DFT results

Within HSE06, an In vacancy near the interface of Al2O3 on In0.5Ga0.5As(110) (2.6 Å into the In0.5Ga0.5As from interface 2, the lower (110) face of In0.5Ga0.5As against Al2O3, at a site bonded to 4 As) (remark: one site in one model; one charge is only metastable; the defect moves or rebonds away from this site; includes a wider rearrangement of the stack; not converged with the cell's size; an unsure charge correction; this method missed its lab check) is found to have an ε(+1/-1) − E$_{VBM}$, In$_{0.5}$Ga$_{0.5}$As of -0.22 eV, a (+1/-1) charge transition level below the CBM of In$_{0.5}$Ga$_{0.5}$As of 0.74 eV, a (+1/-1) charge transition level above the VBM of amorphous Al$_{2}$O$_{3}$ of 3.08 eV and a CTL (+1/-1) depth below the a-Al$_{2}$O$_{3}$ CBM of 2.35 eV.